DFT results

With GGA-PBEsol, we obtain for NaInS2 (C2) a calculated minimum direct band gap of 1.569 eV.